{"compound": "CCHCO adsorbed on Rh(111)", "method": "r2SCAN+rVV10//rev-vdW-DF2", "remark": "the same calculation in rev-vdW-DF2 missed its lab check; the slab's lower magnetic state isn't used", "formation energy referenced to gas-phase CH4, H2O and H2 [eV]": 3.99}
{"compound": "CHCHCC adsorbate on CoSi2(111), Si-terminated", "method": "RPBE//rev-vdW-DF2", "remark": "the same calculation in rev-vdW-DF2 missed its lab check", "formation energy with CH4(g) and H2(g) as reference states [eV]": 7.14}
{"compound": "interstitial oxygen in amorphous gallium zinc oxide (Ga:Zn = 5:1)", "system": "at a site where it rests at charge 0 as a peroxide ion, with O bonded to Ga at 1.90 Å, Ga at 2.23 Å, Zn at 2.36 Å, and O bonded to Ga at 1.96 Å, Ga at 2.08 Å, Fermi level at the conduction band minimum, against ½O2", "method": "HSE06 (relaxed in HSE06)", "remark": "a learned potential made the glass; not checked against measurements, and a related check on crystals missed; one site in one model", "formation energy in charge state 0 [eV]": 1.23, "formation energy in charge state -1 [eV]": -0.24, "formation energy in charge state -2 [eV]": -2.43}
{"compound": "F on O's site in amorphous In-Ga-Zn oxide (In:Ga:Zn = 1:3:2)", "system": "at an O site originally bonded to Ga at 1.86 Å, Ga at 1.87 Å, Ga at 2.19 Å, In at 2.30 Å, Fermi level at the conduction band minimum, against ½F2 and ½O2", "method": "HSE06", "remark": "a learned potential made the glass; not checked against measurements; one site in one model", "formation energy in charge state +1 [eV]": -0.27}
{"compound": "SiSiSi adsorbed on the Ru(10-15) surface", "method": "RPBE//rev-vdW-DF2", "remark": "the same calculation in rev-vdW-DF2 missed its lab check; an adsorbate's atoms are at most weakly bonded to each other; some starts fell apart, so it may be short-lived", "formation energy with SiH4(g) and H2(g) as reference states [eV]": -5.44}
{"compound": "Ti(CH3CH(CH2)CH3)(CH3)Cl2 adsorbed on a (110)-oriented, aluminum-terminated Al3Ti substrate", "method": "rev-vdW-DF2", "remark": "this method missed its lab check", "E_form using solid Ti and CH4, HCl and H2 gases as references [eV]": -1.32}
{"compound": "substitutional F at the O site in amorphous InGaZnO4", "system": "mean across sites, EF at CBM, reservoirs ½F2 and ½O2", "method": "HISS", "remark": "a learned potential made the glass; not checked against measurements; some sites trap no further electrons", "formation energy in charge state +1 [eV]": -0.48}
{"compound": "CF3C(O)2CHC(O)O adsorbed on the Cu(111) surface", "method": "optB88-vdW//rev-vdW-DF2", "remark": "the same calculation in rev-vdW-DF2 missed its lab check", "ΔEf [H2O(g)/CH4(g)/HF(g)/H2(g) reference] [eV]": 8.18}
{"compound": "atomic Ir adsorbed on Ir(111) precovered with 7.8 CO per nm²", "system": "lateral cell area: 1.03 nm²", "method": "optB88-vdW//rev-vdW-DF2", "remark": "the same calculation in rev-vdW-DF2 missed its lab check on clean surfaces", "formation energy relative to Ir(s) [eV]": 1.93, "change in adsorbate binding energy from the clean surface (positive = weakened, negative = strengthened) [eV]": 0.20}
{"compound": "MoO2(C2H4)I adsorbed on Mo(110)", "method": "rev-vdW-DF2", "remark": "this method missed its lab check", "energy of formation from Mo(s), CH4(g), HI(g), H2O(g) and H2(g) [eV]": -3.59}
{"compound": "RuHF4 adsorbed on Al-terminated RuAl(100)", "method": "optB88-vdW//rev-vdW-DF2", "remark": "the same calculation in rev-vdW-DF2 missed its lab check", "formation energy with Ru(s), HF(g) and H2(g) as reference states [eV]": -4.87}
{"compound": "single N-for-O substitution in an amorphous oxide with cation composition In:Ga:Zn = 1:1:4", "system": "O site whose first shell was Zn at 1.94, 1.99, 2.01 and 2.02 Å, electron chemical potential at the CBM, atomic chemical potentials set by ½N2 and ½O2", "method": "HSE06", "remark": "a learned potential made the glass; not checked against measurements, and a related check on crystals missed; one site in one model; may include the glass's own relaxation", "formation energy in charge state -1 [eV]": 3.80}
{"compound": "atomic C adsorbed on W(110)", "method": "r2SCAN+rVV10//rev-vdW-DF2", "remark": "the same calculation in rev-vdW-DF2 missed its lab check", "formation energy with CH4(g) and H2(g) as reference states [eV]": 0.68}
{"compound": "CH2NCH2(ads) on TiN(100) with N/Ti termination", "method": "RPBE//rev-vdW-DF2", "remark": "the same calculation in rev-vdW-DF2 missed its lab check", "formation energy referenced to gas-phase CH4, NH3 and H2 [eV]": 3.63}
{"compound": "interstitial F in amorphous In-Ga-Zn oxide (In:Ga:Zn = 3:1:1)", "system": "at a site where it rests at charge -1 as a fluoride ion, with F bonded to In at 2.20 Å, In at 2.26 Å, Fermi level at the conduction band minimum, against ½F2", "method": "r2SCAN", "remark": "a learned potential made the glass; not checked against measurements; one site in one model", "formation energy in charge state -1 [eV]": -3.48}
{"compound": "cyclo[CH2CH2CH2CH2CH] adsorbed on Si-terminated ZrSi2(021) (axes c < a < b)", "method": "optB88-vdW//rev-vdW-DF2", "remark": "the same calculation in rev-vdW-DF2 missed its lab check", "formation energy with CH4(g) and H2(g) as reference states [eV]": 2.85}
{"compound": "interstitial fluorine in amorphous gallium zinc oxide (Ga:Zn = 1:2)", "system": "fluoride site in the -1 state, F–cation distances 1.95 Å (Ga), 2.09 Å (Zn), 2.41 Å (Zn), EF at the CB edge, vs. ½F2", "method": "DD-PBE0", "remark": "a learned potential made the glass; not checked against measurements; one site in one model", "formation energy in charge state -1 [eV]": -4.31}
{"compound": "self-trapped-hole peroxide state (q = +2) in a-In-Ga-Zn-O with In:Ga:Zn = 4:1:1", "system": "mean value for sites at the upper valence band edge, Fermi level at Ec, measured from the defect-free film", "method": "r2SCAN", "remark": "a learned potential made the glass; not checked against measurements, and a related check on crystals missed", "formation energy in charge state +2 [eV]": 2.22}
{"compound": "NH2 adsorbed on (10-11)-oriented ε-TaN terminated by nitrogen atoms", "method": "rev-vdW-DF2", "remark": "this method missed its lab check", "formation energy with NH3(g) and H2(g) as reference states [eV]": -1.95}
{"compound": "cyclo[C(CH2CH3)CH2CH2CH2CH2](ads) on Ni(111)", "method": "RPBE//rev-vdW-DF2", "remark": "the same calculation in rev-vdW-DF2 missed its lab check; some starts fell apart, so it may be short-lived", "formation energy with CH4(g) and H2(g) as reference states [eV]": 7.36}
{"compound": "interstitial H near the interface of h-BN on monolayer MoS2", "system": "0.5 Å into the h-BN from interface 1, bonded to 1 N at charge +1, bonded to 1 S at charge -1, Fermi level at the VBM of monolayer MoS2, against H2 molecules", "method": "r2SCAN+rVV10", "remark": "one site in one model; not converged with the cell's size; not checked against measurements", "defect formation energy in charge state +1 [eV]": -0.38, "defect formation energy in charge state -1 [eV]": 3.18}
{"compound": "CHNH(ads) on IrAl(110) with Al/Ir termination", "method": "RPBE//rev-vdW-DF2", "remark": "the same calculation in rev-vdW-DF2 missed its lab check", "formation energy referenced to gas-phase CH4, NH3 and H2 [eV]": 1.85}
{"compound": "CCCCC adsorbed on Al-terminated γ-TiAl(110)", "method": "RPBE//rev-vdW-DF2", "remark": "the same calculation in rev-vdW-DF2 missed its lab check", "formation energy with CH4(g) and H2(g) as reference states [eV]": 8.03}
{"compound": "CHCHCHCHCCH/θ-CuAl2(001) (Al-terminated)", "method": "RPBE//rev-vdW-DF2", "remark": "the same calculation in rev-vdW-DF2 missed its lab check", "formation energy with CH4(g) and H2(g) as reference states [eV]": 7.83}
{"compound": "SiH2CH3 adsorbed on Ru/Si-terminated CsCl-type RuSi(110)", "method": "r2SCAN+rVV10//rev-vdW-DF2", "remark": "the same calculation in rev-vdW-DF2 missed its lab check", "formation energy referenced to gas-phase CH4, SiH4 and H2 [eV]": -1.26}
{"compound": "adsorbed SiHCl2 on tetragonal MoSi2(112) (Si termination, 12.1 O/nm² preadsorbed)", "system": "lateral cell area: 1.24 nm²", "method": "rev-vdW-DF2", "remark": "this method missed its lab check on clean surfaces; the surface itself rearranges; the layer has a lower arrangement that the search missed; may include a further rebuilding of the surface", "formation energy referenced to gas-phase HCl, SiH4 and H2 [eV]": -1.90}
{"compound": "(O2)_i in a-InGaO (In:Ga = 1:2)", "system": "vs. gas-phase O2, Fermi level set to the CB edge, site by a void, relaxed structure for q = 0: triplet O2, zero metal coordination on each O", "method": "r2SCAN", "remark": "a learned potential made the glass; not checked against measurements, and a related check on crystals missed; without dispersion; one site in one model; includes a lasting rearrangement of the glass", "formation energy in charge state -1 [eV]": 0.43, "formation energy in charge state -2 [eV]": 0.13}
{"compound": "SiH2N(CH3)2 adsorption on Ni-terminated δ-Ni2Si(100), axes ordered b < a < c", "method": "RPBE//rev-vdW-DF2", "remark": "the same calculation in rev-vdW-DF2 missed its lab check", "ΔEf [CH4(g)/NH3(g)/SiH4(g)/H2(g) reference] [eV]": 0.67}
{"compound": "interstitial oxygen in amorphous indium gallium zinc oxide (In:Ga:Zn = 2:1:3)", "system": "at a site where it rests at charge 0 as a peroxide ion, with O bonded to Zn at 1.95 Å, Zn at 1.97 Å, Zn at 2.43 Å, and O bonded to Zn at 1.95 Å, In at 2.22 Å, Fermi level at the conduction band minimum, against ½O2", "method": "r2SCAN", "remark": "a learned potential made the glass; not checked against measurements, and a related check on crystals missed; one site in one model", "formation energy in charge state 0 [eV]": 0.75, "formation energy in charge state -2 [eV]": -0.63}
{"compound": "Al(Me-amd)I adsorbed on Al/Sc-terminated Al3Sc(111)", "system": "Me-amd: N,N'-dimethylacetamidinate", "method": "r2SCAN+rVV10//rev-vdW-DF2", "remark": "the same calculation in rev-vdW-DF2 missed its lab check", "energy of formation from Al(s), CH4(g), NH3(g), HI(g) and H2(g) [eV]": 1.35}
{"compound": "TiCp adsorbed on Si/Ti-terminated C54-TiSi2(131) (axes a < b < c)", "method": "r2SCAN+rVV10//rev-vdW-DF2", "remark": "the same calculation in rev-vdW-DF2 missed its lab check", "formation energy with Ti(s), CH4(g) and H2(g) as reference states [eV]": 3.88}
{"compound": "Mo((CH3)3CN)2(N(CH3)2)(NH2) adsorbed on Mo/N-terminated β-Mo2N(001)", "method": "r2SCAN+rVV10//rev-vdW-DF2", "remark": "the same calculation in rev-vdW-DF2 missed its lab check", "E_form using solid Mo and CH4, NH3 and H2 gases as references [eV]": 3.02}